Computed values

a-SiO$_{2}$ surface at a coverage of 4.1 OH/nm², band of the antisymmetric C-H stretch of CH3 bonded to N (mixed with the symmetric C-H stretch of CH3 bonded to C; antisymmetric C-H stretch of CH2 bonded to C and N; the lower in wavenumber of 2 such; one mode per cell) at the reacting site after the step (O)2Hf(NEtMe)2* + H2O → (O)2Hf(NEtMe)(OH)* + HNEtMe (earlier: Hf(NEtMe)4 binds at O-H and loses NEtMe as HNEtMe, then the grafted group loses NEtMe as HNEtMe to another O-H), cell covering 1.5 square nanometres
functional: rev-vdW-DF2
remark: one small patch, and a learned potential made the glass; the product may have lower forms
mean length of the stretching bonds: 1.108 Å